crystal	symmetry	theory	result
Cs2NaPbF6	Fm-3m	r2SCAN shifted to the HSE06 gap	direct optical absorption coefficient α at λ = 589 nm 0.00 per μm; ideal solar cell efficiency η (thickness L = 0.5 μm, direct absorption) 5.9 %
SrCuAuGe2	I-4m2	r²SCAN	formation enthalpy -0.45 eV/atom
diplatinum silicide	P6̄2m	r²SCAN	unscreened Drude plasma frequency ħω_p 3.97 eV; minimum principal-axis bare plasma energy ħω_p,min 3.66 eV; ħω of the lowest plasmon 15.87 eV; solar absorptance of an opaque sample 47 %; fraction of daylight transmitted by a 10-nm-thick film 15 %; spectral width of the indefinite-permittivity range 0.11 eV
K₂BC₃N₃	Fdd2	r2SCAN shifted to the HSE06 gap	long-wavelength refractive index 1.80; optical permittivity ε_opt 3.24; refractive index at 589 nm 1.89; optical birefringence (λ → ∞) 0.277; Δn(589 nm) 0.342; Abbe no. 11